First-principles data

## α-alumina (R-3c, #167), interstitial Co, charge 0, spin 1/2, about C1 symmetry, nucleus: O with 4 Al at 1.84 to 1.94 Å, 2.53 Å from the atom with the most spin
hybrid DFT (HSE06) results
remark: this charge is never the stable one
local p-channel spin population (PAW-sphere projection): -0.018 electrons

## reaction ZrCl4(gas) + 2 Si2H6(gas) ⟶ ZrSi2(solid) + 2 SiCl2(gas) + 6 H2(gas)
r2SCAN+rVV10//rev-vdW-DF2 results
remark: this method missed its lab check, putting depositions too far uphill
ΔEel for the reaction: 3.32 eV
thermodynamic driving force as ΔG of reaction at 200 °C, each gas at 1 bar: 0.38 eV
thermodynamic driving force as ΔG of reaction at 300 °C, each gas at 1 bar: -0.17 eV
thermodynamic driving force as ΔG of reaction at 400 °C, each gas at 1 bar: -0.72 eV

## Zn3MgSe4 (P-43m, #215), interstitial W, an ordered alloy, in the growth that favours it most, with chemical potentials relative to the elements of 0 eV for W
r2SCAN with HSE06 band edges results
remark: a lower state may be missing; the defect may not keep this charge in a larger cell; not checked against measurements
formation energy (charge -2, Fermi level at VBM): 11.73 eV

## Nb4N3 (I4/mmm, #139), Nb-site Li, the lowest of the inequivalent sites, rich limits set by the pure elements or spontaneous vacancies, ignoring other compounds
optB86b-vdW on r2SCAN geometries results
remark: not checked against measurements
solution energy of Li under Nb-rich conditions, relative to bulk Li: 0.26 eV
solution energy of Li under N-rich conditions, relative to bulk Li: -1.76 eV